Simulation summary

RhAsS4 in C2/m, holes; HSE06 + SOC; (PF/τ)_max (300 K) 14 ×10¹⁰ W/(m K² s); (PF/τ)_max (600 K) 38 ×10¹⁰ W/(m K² s); (PF/τ)_max (900 K) 60 ×10¹⁰ W/(m K² s)